Computed values

Task: estimate the r2SCAN+rVV10 result for RuCp2 adsorbed on bare AlN(10-10) (molecular adsorption, coverage 1.08 nm⁻²) (remark: partly dissociated, with a bond stretched by over 18%).
Answer: substrate deformation energy E_def,sub 0.98 eV, deformation energy of the adsorbate 4.75 eV, adsorbate-surface interaction energy E_int at the adsorbed geometry -7.08 eV and Ec^nl contribution to E_ads -0.81 eV